DFT results

MACE-MPA-0 (machine-learned potential) run on SnCdCu2S2TeSe (P1) finished: bulk modulus = 50 GPa
PBEsol run on AlGa2BAs4 (R3m) finished: bulk modulus = 79 GPa